DFT results

We ran DFT (r2SCAN) on an O atom (bonded to 2 Ga and 1 Zn at 1.84 to 1.98 Å) in a-InGaZnO4 (low density, 5.24 g/cc) (quenched, defect-free, sample ID 3) (remark: such values missed their lab check; a learned potential made the glass) and found that its C_Q(¹⁷O) is 5.18 MHz and its asymmetry parameter of the nuclear quadrupole interaction is 0.29.